Computed values

We ran transition-state theory on optB88-vdW//r²SCAN+rVV10 (no better than guessing on published processes) on the initial uptake of tetrakis(tert-butoxo)hafnium after the inhibitor acetic acid (100 Pa; a layer with a one-molecule gap in each cell wherever it stays) on bare W(110) versus amorphous Si3N4 with surface densities of 4.3 nm⁻² NH2 and 4.3 nm⁻² NH (precursor supplied at 10 Pa) (remark: r2SCAN+rVV10 missed its lab check on sticking probabilities; first steps on ideal surfaces, not a film's selectivity; one patch of a glass that a learned potential made; the slab has a lower form; this approach missed its lab check on selectivity; uptake on W(110) is rough) and found that its log10(R_W(110)/R_Si3N4) for uptake at 150 °C is -19.4, its log10(R_W(110)/R_Si3N4) for uptake at 250 °C is -15.7 and its log10(R_W(110)/R_Si3N4) for uptake at 350 °C is -13.0.